Calculated properties

Formula	Space group	Case	Method	Work function [eV]
B19 TiPt	-	(001) facet, slab thickness = 19.3 Å	GGA-PBEsol	3.91
Mg4Ni3	C2/m	(001) facet, slab thickness = 5.3 Å	GGA-PBEsol	4.07